RPBE predicts that a single Cu adatom at an A-type step on Cu(111) with 50% W in the edge row, at every other site (remark: the same calculation in r2SCAN+rVV10 missed its lab check on barriers; the slab's magnetism may be an artefact; the added element's arrangement is assumed) has a diffusion barrier for hops on the terrace above the step of 0.076 eV, a hop barrier for an adatom attached at the step's foot, moving along the step of 0.412 eV, a step-down diffusion barrier via the hopping mechanism, relative to the upper-edge site of 0.204 eV, a ΔE_ES for the hopping mechanism, E_TS(descent) − E_TS(terrace) of -0.258 eV, an activation energy for step descent via the exchange mechanism, starting at the upper edge of 0.205 eV and an ESB for descent by exchange (descent transition state relative to terrace transition state) of -0.257 eV.